Calculated properties

Formula & System & Method & Result \\
\hline
A-type lanthanum oxide & Si–N defect pair (Si_{La}–N_{O}), charge +2, at a 4-fold site of O, C1 symmetry & RPBE at r²SCAN's lattice & interatomic distance d_Si–O from the defect Si, averaged over 3 adjacent O atoms 1.678 Å; bond length r(N–O) in the defect centre 1.535 Å \\
C-type yttrium oxide & Zr–Si defect pair (Zr_{Y}–Si_{Y}), charge 0, C1 symmetry & HSE06 at r²SCAN's lattice & interatomic distance d_Si–O from the defect Si, averaged over 3 adjacent O atoms 1.700 Å \\